Simulation summary

monoclinic Tm5S7 (C2/m), (10-1) face by r²SCAN+rVV10 -> WF 3.74 eV